Computed values

When the Y-H pair (Y$_{\mathrm{Ti}}$–H$_{\mathrm{i}}$) in anatase TiO$_2$ in No. 141 (charge +1, spin 1/2, about Cs symmetry, nucleus: O with 3 Ti at 1.92 to 1.99 Å, 2.69 Å from the atom with the most spin, mean of 2 alike) is calculated with DD-PBE0 on HSE06 geometries (remark: a lower, rearranged state exists; the sign means little, as η is near 1), the ¹⁷O nuclear quadrupole coupling e²Qq/h is 1.14 MHz.
When perovskite SrHfO3 with 1 Bi for Sr and 1 Li for Sr in 8 formula units (lowest arrangement found, stress-free, space group Pm, pseudocubic axes a ≤ b ≤ c) is calculated with DFT-LDA (remark: not checked against measurements; the cell is polar, so this may be a frozen ferroelectric's response; includes local shifts around the defects), the polarization estimated from nominal ionic charges is 14.6 μC/cm².